## ordered YCu2In0.5Ga1.5 (P-4m2)
r²SCAN results
N(E_F): 0.42 per eV per atom

## La3In4Si (I4/mcm)
r²SCAN results
N(E_F): 0.70 per eV per atom